{"compound": "elementary step CH₃CH₂OH* + F* ⟶ CH₃CH₂O* + HF* on F-precovered Ir(111) at 11.6 F per nm²", "system": "supercell area of 1.03 nm²", "method": "RPBE//rev-vdW-DF2", "remark": "only an estimate, as no saddle converged", "activation barrier from the separately adsorbed reactants [eV]": 0.29, "energy of the transition state less that on the clean surface, both relative to the gas [eV]": -0.45}
{"compound": "cyclo[C(CCH)CHCH(O)CHCHCH](ads) + O(ads) → cyclo[C(CC)CHCH(O)CHCHCH](ads) + OH(ads) on Mo(111)", "method": "r²SCAN+rVV10//rev-vdW-DF2", "remark": "the same calculation in rev-vdW-DF2 missed its lab check", "activation barrier from the separately adsorbed reactants [eV]": 1.05}
{"compound": "elementary step CHCHCHCHCH* + O* → CHCHCHCHC* + OH* on Rh(111)", "method": "r²SCAN+rVV10//rev-vdW-DF2", "remark": "the same calculation in rev-vdW-DF2 missed its lab check; the slab's lower magnetic state isn't used", "activation barrier from the separately adsorbed reactants [eV]": 1.36}
{"compound": "reaction of adsorbed NH with adsorbed O to form adsorbed OH and adsorbed N on nickel (111)", "method": "rev-vdW-DF2", "remark": "this method missed its lab check", "activation barrier from the separately adsorbed reactants [eV]": 1.57}